formula  space group  system  theory  result
TiNbRh2Cu  Ama2  -  r²SCAN+rVV10  density of states N(E) averaged over approximately E_F ± 0.4 eV 0.704 states/eV per atom
orthorhombic CrTa11  Cmmm  -  DFT (PBEsol)  density of states N(E) averaged over approximately E_F ± 0.4 eV 1.253 states/eV per atom
tetragonal Br2Cl2CrRb2  I4/mmm  spins alternating (001) planes  MVS  density of states N(E) averaged over approximately E_F ± 0.4 eV 0.142 states/eV per atom; largest atomic spin magnetic moment 3.830 μ_B
trigonal P4S7Sn  P-3m1  -  vdW-DF-cx  density of states N(E) averaged over approximately E_F ± 0.4 eV 0.260 states/eV per atom